Computed values

* orthorhombic Ti₂ScN₃ [Immm], wavelength: 633, thickness: 10: r2SCAN difference in reflectivity between polarization directions at a wavelength of 633 nm 10 points